DFT results

Formula & Symmetry & System & Functional & Remark & Result \\
\hline
In$_2$AlAs$_2$Sb & Imm2 & Sn-for-In substitution (SnIn) (next to 4 As), 1 out of 10 & DFT (PBEsol) & doubtful & c-axis lattice parameter 18.37 Å \\
titanium nickel silicide TiNiSi$_4$ & P4/mmm & Co-for-Ni substitution (CoNi), 1 out of 4 & DFT (PBEsol) & - & substitutional energy -0.14 eV \\